La4IrO7 [C2/m] (at 4 GPa) was studied in r2SCAN, where its lattice constant a equals 13.51 Å, its lattice constant b equals 3.927 Å, its lattice constant c equals 9.340 Å, its density equals 7.910 g/cm³, its mean distance to the nearest neighbour equals 2.208 Å and its shortest distance from O to its first shell of neighbours equals 1.964 Å. Within PET-OMat-S (machine-learned potential), Ba2In7Sn [P-4m2] is found to have an elastic constant C44 of 6.63 GPa, a Poisson's ratio (Hill average) of 0.403, a longitudinal speed of sound in a polycrystal of 2.627 km/s, a transverse speed of sound in a polycrystal of 1.060 km/s and an elastic Debye temperature of 113.0 K.